β-MoB(010) surface | PET-MAD, on structures that it relaxed and DFT didn't (remark: on (010), next to B and Mo) | H2 dissociation barrier from the adsorbed state, with energies and relaxed structures from a machine-learned interatomic potential: 0.29 eV | H2 dissociation TS energy from a machine-learning potential on structures it optimized: -0.13 eV | H2 dissociation final-state energy E_FS (adjacent fragments, ML potential energies and geometries): -0.17 eV